DFT results

luzonite-type In<sub>0.75</sub>Ga<sub>0.25</sub>As in P-43m, cubic, negative charge carriers (e⁻) / r2SCAN+SOC (remark: The undoped crystal's own electrons and holes change the coefficient by 10 μV/K or more up to 10¹⁸ per cm³ at 600 K and up to 10¹⁸ at 900 K, and the second set's often at heavier doping and lower temperature too. Those values hang on the gap, and on giving electrons and holes the same relaxation time. r2SCAN usually makes a gap too narrow. HSE06 gives these bands a gap of 0.48 eV) / maximum power factor divided by relaxation time at 300 K: 0.48 ×10¹⁰ W/(m K² s) / maximum power factor divided by relaxation time at 600 K: 1.8 ×10¹⁰ W/(m K² s) / maximum power factor divided by relaxation time at 900 K: 4.7 ×10¹⁰ W/(m K² s)
ZrZnSr<sub>2</sub>S<sub>5</sub> in Cmc2<sub>1</sub>, orthorhombic / DFT-r2SCAN / maximum phonon frequency: 363 cm⁻¹ / ω<sub>LO</sub>,max at Γ: 360 cm⁻¹ / average phonon frequency ⟨ω⟩: 185 cm⁻¹ / Debye temp. (from avg. phonon frequency): 355 K / largest phonon band gap: 0 cm⁻¹ / energy of zero-point lattice vibrations: 34.4 meV per atom